First-principles data

Calculations on Au₂RhZn₃ [P4/mmm] with PBEsol yield a volume of 14.6 Å³ per atom.